First-principles data

## Ta$_5$Nb$_4$Pt, film, in (110) orientation,, ≈9-Å-thick layer, film plane {110} in the underlying cubic frame, outermost Nb exchanged for V
DFT-HSE06 results
calculated electronic band gap: 0.00 eV